Within rev-vdW-DF2, Ru(cyclo[CH2CHCHCHCHCH])(PhEt) adsorbed on Ru(0001) (PhEt: ethylbenzene) is found to have a Ru-H bond length within the adsorbate of 1.88 Å.
an O-vacancy defect near the Al2O3–4H-SiC(0001) interface (a-Al2O3/4H-SiC(000-1) C-face, interface 2, 1.8 Å into the a-Al2O3, site bonded to 3 Al) was studied in TASK (remark: one site in one model; not converged with the cell's size; the same calculation in HSE06 missed its lab check), where its effective correlation energy U (charge -1) equals 0.36 eV.